Simulation summary

* m-hafnium(IV) oxide, N-for-O substitution (N<sub>O</sub>), 3-fold Hf-coordinated O site, mean distance 2.08 Å, total magnetic moment 1 μB for q = +6 and 0 μB for q = +5, metastable configuration for q = +5: DFT-HSE06 (remark: it has rearranged away from the named sites; an unsure charge correction; from an extrapolated curve; such values missed their lab check) reorganization energy in charge state +6, from the optimized geometry of charge state +5 1.66 eV, mean number of phonons emitted (Huang–Rhys factor) on relaxing in charge state +6 from the charge +5 geometry 52